Computed values

Crystal	Symmetry	System	Method	Remark	Result
beryllium selenide (110)	#216	slab thickness 18.3 Å, 1×1 surface unit cell, geometry optimized, interplanar distance at the cut 1.83 Å, mixed Be/Se termination on both faces, uppermost Se atom	DFT (r2SCAN)	-	outward displacement from the bulk site 0.12 Å; lateral displacement from the bulk site 0.06 Å; Bader charge -1.58 e; shortest Se-Be distance 2.155 Å
one more Br atom on Al3Sc(111) with Al/Sc termination and 8.6 Br per nm² already adsorbed	-	supercell area of 1.16 nm²	r2SCAN+rVV10//rev-vdW-DF2	the same calculation in rev-vdW-DF2 missed its lab check on clean surfaces	adsorption energy (negative if bound) -2.32 eV; change in adsorption energy from the clean surface (positive if weaker) 1.30 eV
Ta substitution for W at the (114)[1-10] symmetric tilt GB in C11b-type WSi2	-	one solute per 0.82 nm² of GB, occupying the most loosely packed W site	DFT (r2SCAN)	not checked against measurements	segregation energy from a substitutional site in bulk WSi2 (negative if bound) -0.16 eV
Zn-Zr co-doped wurtzite AlN with 8.33% Zn and 8.33% Zr on the cation sites	-	ε = +2% (biaxial), (0001) film, Al40Zn4Zr4N48 SQS supercell, collective wurtzite-to-wurtzite inversion via the layered-hexagonal geometry	HSE06 on r2SCAN+rVV10 geometries	-	computed band gap (at the transition state) 2.95 eV
ScAl	Pm-3m	Y migration by the vacancy mechanism, on Sc's site, paired with a vacancy of Sc	PBEsol on r2SCAN geometries	the same calculation in r2SCAN missed its lab check; the whole cell distorts, so it may depend on the cell's size; an upper bound	activation energy of diffusion at a fixed vacancy concentration 1.59 eV
α-cristobalite SiO2(101) surface with 4.9 single silanol groups per nm²	-	band of the rock of CH3 bonded to C (mixed with the C-C stretch of CH3 bonded to C; 2 modes per cell) at the reacting site after the step O-H* + Ru(EtCp)(dmpd) → O-Ru(EtCp)* + Hdmpd (dmpd = 2,4-dimethylpentadienyl), 1.6 nm² surface cell	DFT-PBEsol	not checked against measurements; the product may have lower forms	infrared intensity (per cell, field normal to the surface) 4.5 km/mol
the aqueous cleavage of the Si-Ge bond of SiH2(OH)-GeH3 (a cluster model of SiGe) by HF with H3O⁺	-	3 further explicit waters, etchant at 1 mol/L, its parts already together, associative path	ωB97M-V/SMD//B3LYP-D4	this method missed its lab check; ωB97M-V's barriers for Ge and SiGe are far above those from measured etch rates	gas-phase electronic part of the Gibbs energy barrier at 25 °C 176.6 kJ/mol; continuum solvation part of the Gibbs energy barrier at 25 °C -149.9 kJ/mol; zero-point part of the Gibbs energy barrier at 25 °C 9.9 kJ/mol; thermal enthalpy part of the Gibbs energy barrier at 25 °C 1.3 kJ/mol; entropic (-TΔS) part of the Gibbs energy barrier at 25 °C 45.9 kJ/mol
amorphous Ga-Zn oxide (Ga:Zn = 1:2)	-	O atom (bonded to 4 Zn; 3.88 Å from the defect) at interstitial H (charge +1; as a hydroxyl; nearest metals Zn at 2.3 Å, Zn at 2.4 Å, Ga at 2.6 Å, Zn at 2.7 Å and Zn at 3.1 Å)	HSE06 on r2SCAN geometries	such values missed their lab check; a learned potential made the glass; includes a lasting rearrangement of the glass	quadrupole coupling C_Q of ¹⁷O -2.75 MHz
SiHCl2 adsorbed on a silicon-terminated CoSi2(111) slab precovered with 5.4 cobalt atoms per nm²	-	supercell area of 1.12 nm²	rev-vdW-DF2	this method missed its lab check on clean surfaces	formation energy (against HCl(g), SiH4(g) and H2(g)) -3.86 eV; change in adsorption energy from the clean surface (positive if weaker) -1.23 eV
In2O3 in the amorphous phase	-	O atom (bonded to 4 In; 2.89 Å from the defect) at interstitial H (charge -1; as H on metal; nearest metals In at 1.9 Å, In at 2.8 Å, In at 2.8 Å, In at 3.1 Å and In at 3.5 Å)	LAK on r2SCAN geometries	such values missed their lab check; a learned potential made the glass; usually not the lowest form at this charge	quadrupole coupling C_Q of ¹⁷O -1.30 MHz
rhombohedral aluminum fluoride	-	Cr(i) center, optimal growth conditions for doping, Cr at 0 eV on a chemical-potential scale where the pure element is 0	r2SCAN with HSE06 band edges	a lower state may be missing; not checked against measurements	formation energy with Fermi level at valence band top (charge -2) 26.55 eV
Ge_i in amorphous TiB2	-	optimized from starting points in the largest free-volume pockets, avg. over sites	DFT (r2SCAN)	not checked against measurements; a learned potential made the glass; the glass settled further at some sites; an estimate, as the glass settled further at some sites	solution energy (against bulk Ge) 1.10 eV
amorphous 3:2:1 indium-gallium-zinc oxide	-	O atom (bonded to 1 Ga and 2 Zn; 3.32 Å from the defect) at an O vacancy holding two H (charge 0; as two H on metals; the missing O was bonded to 2 In and 1 Ga; nearest metals Ga at 2.0 Å, In at 2.0 Å, In at 2.2 Å, Ga at 3.2 Å and Ga at 3.4 Å)	DFT (r2SCAN)	such values missed their lab check; a learned potential made the glass	quadrupole coupling C_Q of ¹⁷O 5.27 MHz; field-gradient asymmetry η 0.52
the reaction MoOBr2* → MoOBr* + Br* on Si-terminated Mo3Si(110) precovered with 11.8 O per nm²	-	1.35 nm² cell	rev-vdW-DF2	this method missed its lab check on clean surfaces' barriers; the layer has a lower arrangement that the search missed; the saddle has no imaginary mode on a rigid slab; the surface itself rearranges; the layer rearranges into a higher form than its reference, and a lower one may exist	energy of the transition state less that on the clean surface, both relative to the gas 1.66 eV
HfO2(-111) (monoclinic, hydroxylated, terminal OH 2.3/nm², bridging OH 2.3/nm²)	-	gain peak (mostly the C-H stretch of CH3 bonded to Al and Hf; the higher in wavenumber of 2 such) in the infrared difference spectrum (after less before, reacting groups only, field normal to the surface, 20 cm-1 line width) of the step O-H* + AlMe3 → O-AlMe2* + CH4, 1.3 nm² surface cell	r2SCAN+rVV10	such values missed their lab check in r2SCAN+rVV10; the product may have lower forms	harmonic wavenumber 3003 cm-1
hydroxylated hexagonal La2O3(0001), with 10.0 OH per nm²	-	band of the O-H stretch of weakly hydrogen-bonded OH bonded to three La (the higher in wavenumber of 2 such; one mode per cell) at the reacting site before the step O-HfCl3* + H2O → O-HfCl2(OH)* + HCl (earlier: HfCl4 binds at O-H and loses Cl as HCl), 1.2 nm² cell	r2SCAN+rVV10	not checked against measurements; one of several forms of this termination	infrared intensity (per cell, field normal to the surface) 15 km/mol
P2O5-SiO2 glass with an atomic ratio Si:P of 8:1 (model composition Si32P4O74)	-	reaction P=O + H2 → P(H)-OH of one molecule with one P=O bond, at a single P=O bond (length 1.45 Å) picked for a low-lying product, the P attacked having 4 O bonded and the O of the double bond having 1 P	PBE0-D3(BJ) on r2SCAN+rVV10 geometries	the same calculation in r2SCAN+rVV10 missed its lab check on reaction energies; the glass is a bond-switching model	reaction energy (from the free gas and the empty glass, negative if favourable) 0.45 eV
H adsorbed as a single atom on RhAl(110) with Al/Rh termination and 5.9 Al(CH3) units per nm² preadsorbed	-	supercell area of 1.01 nm²	r2SCAN+rVV10//rev-vdW-DF2	the same calculation in rev-vdW-DF2 missed its lab check on clean surfaces	formation energy (against H2(g)) -0.10 eV; change in adsorption energy from the clean surface (positive if weaker) 0.50 eV
adsorbate-free β-Si3N4(0001)	-	C atom (in C6H14NSi; bonded to 3 H and C; one of 2 alike) of reacted SiH3(NiPr2) (split into C6H14NSi (on N and Si), H (on Si) and 2 × H (on N)), surface coverage 0.67 nm⁻²	r2SCAN on r2SCAN+rVV10 geometries	the surface is metastable, as it has a lower form; other products may be lower	Bader charge of C (ground state) -0.03 e; Bader charge of C (with the core hole, counting its charge) -1.09 e; adsorbate's gain of Bader electrons with the core hole (which overstates the charge transfer) 0.17; range of the initial-state C 1s shifts over the like atoms (highest less lowest) 0.13 eV
O vacancy plus H close to the interface between HfO2 and the (0001) face of GaN	-	GaN(0001)/a-HfO2, Ga face, interface 1, distance 0.8 Å into a-HfO2	HISS	one site in one model; includes a wider rearrangement of the stack; a lower structure may be missing; the passivant doesn't stay bonded at the defect; not checked against measurements	binding energy (positive if bound) relative to a free H atom (charge +2 before and after) 2.54 eV; binding energy (positive if bound) relative to a free H atom (Fermi level at the VBM of GaN) 4.91 eV
theta-Al2O3	C2/m	N on O's site next to interstitial H, charge +1, spin 1/2, on the O site with 3 Al at a mean 1.79 Å, about C1 symmetry, nucleus: Al with 5 O at 1.87 to 2.03 Å and 1 N at 1.91 Å, 1.91 Å from the atom with the most spin	hybrid DFT (HSE06)	this charge is never the stable one	quadrupole coupling eQVzz/h of ²⁷Al -6.69 MHz; field-gradient asymmetry η 0.71; net spin on the atom (in its Voronoi cell) -0.002 electrons; net s spin on the atom (in its PAW sphere) -0.003 electrons; net p spin on the atom (in its PAW sphere) -0.004 electrons; net d spin on the atom (in its PAW sphere) 0.001 electrons
bulk SnF4	I4/mmm	etch reaction SnF4(s) + 4 NH3(g) → Sn(NH2)4(g) + 4 HF(g)	rev-vdW-DF2//r2SCAN+rVV10	only r2SCAN+rVV10 has a lab check's verdict	overall reaction energy per atom removed 3.54 eV
ZnSnO3 glass	-	reaction Zn-O + NH3 → Zn-NH2 + H-O of one molecule with one Zn-O bond, at one 2.01 Å bond chosen for a low-lying TS, where the attacked Zn has 4 O neighbors and the leaving O has 2 Sn and 1 Zn, at 98° and 132° to the bond	r2SCAN+rVV10	a learned potential made the glass; other bonds change too; rough, as the saddle's unstable mode wasn't resolved; the energy may include a settling of the glass; a higher saddle may lie on the way	zero-point correction to the transition-state energy (relative to the free gas and the empty glass) 0.06 eV
unsupported (100) thin film of β-phase (C2/m) Ga2O3 with a thickness of 6 cation layers	-	indexed on a 12.2 × 3.0 × 5.8 Å cell, 2×1 cell, bare, doped with 1 Si for Ga and 1 N for O per 35 Å² cell, dopants in the outermost cation layer	r2SCAN+rVV10	this method missed its lab check	segregation energy from the film's middle (negative if favorable) 0.139 eV per Si
Ga(CH3)3 on the clean Ag (111) face	-	molecularly adsorbed at 0.87 per nm²	rev-vdW-DF2	the same calculation in r2SCAN+rVV10 missed its lab check	adsorption energy (negative if bound) -0.53 eV
tungsten	#229	ordered alloy with calcium at a site fraction x = 1/16 on the tungsten sublattice, uncharged W15Ca ordered cell, symmetry Pm-3m, pulled along [100] under uniaxial stress	RPBE	-	true tensile stress (at 1% tensile strain) 3.21 GPa; true tensile stress (at 2.5% tensile strain) 7.61 GPa; true tensile stress (at 5% tensile strain) 14.0 GPa; true tensile stress (at 7.5% tensile strain) 18.9 GPa; true tensile stress (at 10% tensile strain) 21.9 GPa; true tensile stress (at 12.5% tensile strain) 23.4 GPa
clean TiN(100)	-	F atom (bonded to C, and to Ti of the surface; one of 2 alike) of intact adsorbed CH2F2, surface coverage 0.86 nm⁻²	r2SCAN ΔSCF on r2SCAN+rVV10 geometries	not checked against measurements; the hole is probably overscreened in this small cell	core-level F 1s binding-energy shift (relative to F bonded to C in gaseous CH2F2, after adding the adsorbate-free surface's work function) -1.95 eV; final-state (screening) part of the F 1s shift (relative to F bonded to C in gaseous CH2F2, after adding the adsorbate-free surface's work function) -3.05 eV
Rh_i in amorphous TeO2	-	+2 charge state, Fermi level at the middle of the gap, averaged over supercells using the most stable site in each	PBEsol on r2SCAN geometries	not checked against measurements; a learned potential made the glass	solution energy (against bulk Rh) 1.66 eV; solution energy (against a free Rh atom) -5.02 eV
4H-silicon carbide	-	B(C)-B(Si) complex, 4H polytype, charge 0, Cs symmetry, local vibrational mode: the 2nd highest of 2, mostly of atoms other than the defect's B and B, in a phonon gap	DFT (r2SCAN)	its lab check passed, but had no case like this	harmonic wavenumber 669 cm-1; harmonic wavenumber (¹⁰B in place of ¹¹B at both of the defect's B) 671 cm-1
a shorted capacitor of polar (Pca21) ZrO2 (001) between W(110) electrodes	-	8 cation planes thick, bcc W strained to fit the film, abrupt single-domain model, polarization counted from cubic fluorite, with 1/2 N added for each outermost cation at its top interface, polarized toward the top interface, at the interface that the polarization points toward	r2SCAN+rVV10	not checked against measurements; the film reconstructed here	areal density of contacts from the film's N to the electrode's W 11.3 per nm²; shortest length of contacts from the film's N to the electrode's W 2.00 Å; mean length of contacts from the film's N to the electrode's W 2.11 Å; areal density of contacts from the film's O to the electrode's W 10.0 per nm²; shortest length of contacts from the film's O to the electrode's W 2.04 Å; mean length of contacts from the film's O to the electrode's W 2.16 Å
RuAl (CsCl prototype), Σ5 (310)[001] symmetric tilt GB, Sn on Ru site	-	one solute per 0.84 nm² of GB, occupying the most loosely packed Ru site	DFT (r2SCAN)	not checked against measurements	segregation energy from a substitutional site in bulk RuAl (negative if bound) -0.87 eV
exchange reaction HfH2(CH3O)2(g) + SiH4(g) → HfH3(CH3O)(g) + SiH3OCH3(g)	-	-	CCSD(T)//ωB97X-D3(BJ)	not checked against measurements; the saddle lies below the separated products; its basis overbinds saddles with such heavy atoms, so the barrier is probably too low	activation enthalpy at 298 K (from separated reactants, singlet path) 56.2 kJ/mol